compound & case & theory & remark & result \\
\hline
AlH(CH3) adsorbed on Al-terminated θ-CuAl2(001) precovered with 2.2 acac per nm² & 1.83 nm² cell, acac: acetylacetonate & RPBE//rev-vdW-DF2 & the same calculation in rev-vdW-DF2 missed its lab check on clean surfaces; the surface itself rearranges; the layer has a lower arrangement that the search missed; the clean surface's cell may differ in width & adsorption energy penalty vs. the clean surface (positive = weaker binding) 0.50 eV \\
gas-phase reaction Zr(MeCp)2Me(OMe) + H2O → Zr(MeCp)2Me(OH) + MeOH & - & transition-state theory on CCSD(T)//PBE0-D3(BJ) & not checked against measurements; the saddle lies below the separated products; the barrier from the reactants' complex may be much higher & log10(k′/s⁻¹), with k′ the pseudo-first-order rate constant at 100 Pa co-reactant and 200 °C -0.2; log10(k′/s⁻¹), with k′ the pseudo-first-order rate constant at 100 Pa co-reactant and 300 °C 0.1; log10(k′/s⁻¹), with k′ the pseudo-first-order rate constant at 100 Pa co-reactant and 400 °C 0.3 \\